Task: estimate the HSE06 hybrid DFT result for the (001) surface plane of FeSi-type RuSi in P2<sub>1</sub>3 (7.0 Å thick layer).
Answer: vacuum work function 4.8 eV

Q: What does DFT (PBEsol) give for the (11-20) surface of TaNbCN in P3m1 (7.5 Å film)?
A: The vacuum work function is 4.2 eV.

Q: What does r2SCAN meta-GGA give for the (110) surface of MoGeSi in C2/m (6.0 Å film)?
A: The vacuum work function is 5.0 eV.

Task: estimate the PBE+D3(BJ) result for a freestanding sheet of rhombohedral InSbSeTe<sub>2</sub> in R3m (number of layers: 3) (remark: doubtful).
Answer: vacuum work function 5.4 eV

Task: estimate the DFT (PBEsol) result for a V<sub>Br</sub> (q = 0) center in a sheet of TiPBr (supercell of 36 atoms) (remark: doubtful).
Answer: vacuum work function 4.1 eV

Q: What does revPBE give for a film, in (001) orientation, of FeB (t ≈ 8 Å, outermost Fe atoms replaced with Co)?
A: The vacuum work function is 4.8 eV.

Task: estimate the DFT-LDA result for a (110) film of CuInAl (about 9 Å thick).
Answer: vacuum work function 4.6 eV

Task: estimate the DFT (PBE) result for the (101) surface plane of L10 NiFe in P4/mmm (12.3 Å thick layer).
Answer: vacuum work function 4.9 eV